Computed values

Calculations on triclinic Mg-Ga-Bi compound Mg4GaBi2 (#1) with DFT (r2SCAN) yield an elastic constant (C44) of 12.6 GPa, an elastic constant (C55) of 13.4 GPa, an elastic constant (C66) of 18.5 GPa, an elastic constant (C14) of 0.7 GPa, an elastic constant (C15) of -3.6 GPa and an elastic constant (C16) of -0.9 GPa.
With r²SCAN+U, we obtain for monoclinic nickel iron vanadium oxide (NiFeV4O12) (#5) an elastic constant (C11) of 116 GPa, an elastic constant (C12) of 50.9 GPa, an elastic constant (C13) of 48.0 GPa, an elastic constant (C22) of 93.2 GPa, an elastic constant (C23) of 40.6 GPa and an elastic constant (C33) of 119 GPa.
With DFT (r2SCAN), we obtain for monoclinic Ca4F2O3 (#12) an elastic constant (C46) of -8.8 GPa.
With DFT (r2SCAN), we obtain for cubic scandium zirconium selenide (Sc6ZrSe8) (#225) an elastic constant (C11) of 186 GPa, an elastic constant (C12) of 25.2 GPa and an elastic constant (C44) of 31.6 GPa.
Calculations on rhombohedral K7NbO24S6 (#148) with DFT (r2SCAN) yield an elastic constant (C15) of 6.1 GPa.
Calculations on trigonal scandium aluminum germanide (ScAl2Ge2) (#164) with DFT (r2SCAN) yield an elastic constant (C11) of 125 GPa, an elastic constant (C12) of 65.9 GPa, an elastic constant (C13) of 54.4 GPa, an elastic constant (C33) of 132 GPa, an elastic constant (C44) of 55.2 GPa and an elastic constant (C14) of 13.4 GPa.
Calculations on Sr2InIrO6 (P21/c) with DFT (r2SCAN) yield an elastic constant (C44) of 64.7 GPa, an elastic constant (C55) of 64.9 GPa, an elastic constant (C66) of 72.2 GPa, an elastic constant (C15) of -7.0 GPa, an elastic constant (C25) of 2.6 GPa and an elastic constant (C35) of 3.1 GPa.
Calculations on triclinic C15H8BrNS2 (#2) with r²SCAN+rVV10 yield an elastic constant (C24) of -0.6 GPa, an elastic constant (C25) of -0.5 GPa, an elastic constant (C26) of 2.7 GPa, an elastic constant (C34) of -0.7 GPa, an elastic constant (C35) of 9.1 GPa and an elastic constant (C36) of -0.9 GPa.
Calculations on monoclinic C8H16O5Sn (#15) with r²SCAN+rVV10 yield an elastic constant (C44) of 15.3 GPa, an elastic constant (C55) of 17.8 GPa, an elastic constant (C66) of 3.9 GPa, an elastic constant (C15) of -0.2 GPa, an elastic constant (C25) of -9.4 GPa and an elastic constant (C35) of -21.2 GPa.
With r²SCAN+rVV10, we obtain for monoclinic La4SSiTe2 (#10) an elastic constant (C11) of 107 GPa, an elastic constant (C12) of 32.8 GPa, an elastic constant (C13) of 49.7 GPa, an elastic constant (C22) of 110 GPa, an elastic constant (C23) of 50.7 GPa and an elastic constant (C33) of 98.3 GPa.
With DFT (r2SCAN), we obtain for orthorhombic barium palladium boride (BaPd4B) (#62) an elastic constant (C11) of 163 GPa, an elastic constant (C12) of 70.3 GPa, an elastic constant (C13) of 88.6 GPa, an elastic constant (C22) of 171 GPa, an elastic constant (C23) of 68.4 GPa and an elastic constant (C33) of 157 GPa.
With DFT (r2SCAN), we obtain for Sr2MgAu2 (C2/m) an elastic constant (C11) of 34.4 GPa, an elastic constant (C12) of 38.0 GPa, an elastic constant (C13) of 27.2 GPa, an elastic constant (C22) of 63.4 GPa, an elastic constant (C23) of 30.7 GPa and an elastic constant (C33) of 63.9 GPa.